Simulation summary

O vacancy with added H near the interface of SiO2 on relaxed Si0.5Ge0.5(001), 0.0 Å deep in a-SiO2, measured from interface 1
functional: DFT (r2SCAN)
remark: one site in one model; the same calculation in HSE06 missed its lab check
Fermi level position above the Si0.5Ge0.5 VBM where the stable charge state changes between +1 and -1: 0.15 eV